DFT results

At the r²SCAN level, Rh in #225 (under uniaxial strain perpendicular to (111), in-plane lattice parameters fixed) (remark: not checked against measurements; run without spin, though a magnetic state lies lower at the highest stress; approximate; only a few wavevectors were tested) shows a soft-phonon-limited theoretical strength (true stress) of 33.4 GPa and a nominal tensile strain at the onset of instability of 9.7 %.
At the r²SCAN level, Mo in #229 (under uniaxial compression along [111], all other stress components relaxed) (remark: not checked against measurements; approximate; only a few wavevectors were tested) shows a soft-phonon-limited theoretical strength (true stress) of 48.4 GPa and a critical engineering compressive strain ε_c for the first lattice instability of 10.6 %.
At the r²SCAN level, TiN in #225 (tensile loading in the [221] direction, uniaxial stress state) (remark: not checked against measurements; approximate; only a few wavevectors were tested) shows a soft-phonon-limited theoretical strength (true stress) of 45.5 GPa and a nominal tensile strain at the onset of instability of 12.5 %.
According to r²SCAN, TaLiO3 in #161 (LiNbO3-type, uniaxial tension along [0001], other stress components relaxed) (remark: not checked against measurements; approximate; only a few wavevectors were tested) has a Cauchy stress at the first lattice instability (elastic type) of 27.1 GPa and a nominal tensile strain at the onset of instability of 13.4 %.
According to r²SCAN, CoSi2 in #225 (cubic fluorite, constant equitriaxial tension of 2 GPa plus stretching along [100], other σ components relaxed, Δσ and Δε taken from the equitriaxial state) (remark: not checked against measurements; run without spin, though a magnetic state lies lower at the highest stress; approximate; only a few wavevectors were tested) has a soft-phonon-limited theoretical strength (true stress) of 14.4 GPa and a nominal tensile strain at the onset of instability of 14.4 %.
At the r²SCAN level, Ru in Fm-3m (in tension along [100], other stresses relaxed) (remark: not checked against measurements; approximate; only a few wavevectors were tested) shows a soft-phonon-limited theoretical strength (true stress) of 22.6 GPa and a nominal tensile strain at the onset of instability of 6.9 %.
At the r²SCAN level, TiSi2 in #70 (C54, lattice parameters b < a < c, pure shear stress on (011) in the [01-1] direction) (remark: not checked against measurements; approximate; only a few wavevectors were tested) shows a soft-phonon-limited theoretical strength (true stress) of 20.8 GPa and a critical engineering shear strain γ_c for the first lattice instability of 19.0 %.
According to r²SCAN, NiAl in Pm-3m (in tension along [111], other stresses relaxed) (remark: not checked against measurements; approximate; only a few wavevectors were tested) has a soft-phonon-limited theoretical strength (true stress) of 22.9 GPa and a nominal tensile strain at the onset of instability of 12.6 %.
According to r²SCAN, MoSi2 in #139 (C11b-type, uniaxial deformation normal to the (001) plane, zero transverse strain) (remark: not checked against measurements; approximate; only a few wavevectors were tested) has a soft-phonon-limited theoretical strength (true stress) of 34.1 GPa and a nominal tensile strain at the onset of instability of 10.9 %.
At the r²SCAN level, HfO2 in #14 (baddeleyite phase, a < b < c, β = 100°, uniaxial compression along [010], all other stress components relaxed) (remark: not checked against measurements; approximate; only a few wavevectors were tested) shows a Cauchy stress at the first lattice instability (elastic type) of 26.9 GPa and a critical engineering compressive strain ε_c for the first lattice instability of 9.9 %.
According to r²SCAN, Ta in #229 ((110) biaxial tension, equal in-plane strains, zero out-of-plane normal stress) (remark: not checked against measurements; approximate; only a few wavevectors were tested) has a soft-phonon-limited theoretical strength (true stress) of 11.5 GPa and a critical biaxial engineering strain ε_c for the first instability of 6.8 %.
According to r²SCAN, TaN in #187 (WC prototype, tensile loading in the [0001] direction at fixed hydrostatic pressure P = 8 GPa, other stresses relaxed, stress and strain referenced to equilibrium at P) (remark: not checked against measurements; approximate; only a few wavevectors were tested) has a soft-phonon-limited theoretical strength (true stress) of 97.7 GPa and a nominal tensile strain at the onset of instability of 16.1 %.